Simulation summary

compound; space group; system; functional; remark; E_vac − E_CBM [eV]; lab value
Te2Se; P63mc, No. 186; freestanding sheet, 4-layer; TASK; doubtful; 5.8; -
Sn2GeSi; P21/m; (010) surface, 4.3 Å film, hydrogen-capped; DFT (LDA); -; 3.4; -
ScGaN2 (10-10); R-3m, No. 166; film thickness 4.5 Å; hybrid DFT (HSE06); -; 2.6; -
RbIF; -; (101)-oriented slab, slab thickness of about 8 Å, indexed in the ordered cell, Rb atoms nearest the surface replaced with Cs; hybrid DFT (HSE06); -; 2.1; -
In4Se3S; -; sheet; HISS+SOC; doubtful; 4.2; -
Na2ZnSiSe4 (100); I-4, No. 82; film thickness 13.3 Å; hybrid DFT (HSE06); -; 3.1; -
AgOF; -; (010)-oriented slab, slab thickness of about 10 Å, indexed in the ordered cell, Ag atoms nearest the surface replaced with Au; vdW-DF-cx; -; 5.7; -
BaCaHgBi2; Cmc21; (110) surface, 9.4 Å film; DFT-PBEsol; -; 3.5; -
Rb3AuI2 (100); I4/mmm, No. 139; film thickness 10.2 Å; WC; -; 1.7; -
WMoSeTe3; Pmn21, No. 31; freestanding sheet, 2-layer; hybrid DFT (HSE06); doubtful; 4.1; -
BaO; P63/mmc; (10-10) surface, 11.7 Å film; hybrid DFT (HSE06); -; 0.9; BaO (Fm-3m): electron affinity 1.3 eV
BaTlSb; P63mc; (10-10) surface, 16.7 Å film; DFT-PBEsol; -; 2.8; -
bismuth oxysulfide (001); Pnnm, No. 58; film thickness 7.6 Å; DFT (LDA); -; 3.6; -
Na2LiCoH6; -; (110)-oriented slab, approximately 7 Å thick, with F on the outermost H sites; DFT (r2SCAN); -; 4.0; -
Hf2Pt3S7Se3; Cm; sheet, 1 layer; HSE06+D3(BJ); doubtful; 4.5; -
SrMg3SnN4; Cm; (010) surface, 6.9 Å film; DFT (r2SCAN); -; 3.6; -
TiCl2; Fmm2; sheet, 3 layers; DFT (LDA); -; 3.6; -
2H-tungsten ditelluride; -; freestanding sheet, 2-layer; rev-vdW-DF2; -; 3.8; -
SrCu2Se2 (11-20); P-3m1, No. 164; film thickness 4.1 Å; DFT (r2SCAN); -; 2.3; -
HfSSe; -; freestanding sheet; DFT (LDA); -; 5.4; -
CsBi2F7; -; (100)-oriented slab, ~7 Å thick, indexed on the ordered crystal's axes; DFT (r2SCAN); -; 2.5; -
BaMgBiH (101); P4/nmm, No. 129; film thickness 8.4 Å; DFT (LDA); -; 3.5; -
RbNa2Bi (110); Fm-3m, No. 225; film thickness 8.5 Å; HISS; -; 3.0; -
KTl2Br3 (010); Immm, No. 71; film thickness 6.5 Å; DFT (r2SCAN); -; 1.9; -